Simulation summary

1. Sr2BiFeO6 (space group Fm-3m): AM05 (remark: not the ground state) magnetic moment 0.29 Bohr magnetons per atom
2. indium monosulfide, two-dimensional (2D) nanosheet, biaxially strained in plane by -0.5%: PBE theoretical Eg 2.01 eV